Simulation summary

Within r2SCAN + SOC, electrons in elpasolite Rb2KGaF6 [Fm-3m] is found to have a highest power factor normalised by the relaxation time at 300 K of 3.0 ×10¹⁰ W/(m K² s), a highest power factor normalised by the relaxation time at 600 K of 8.3 ×10¹⁰ W/(m K² s) and a highest power factor normalised by the relaxation time at 900 K of 15 ×10¹⁰ W/(m K² s).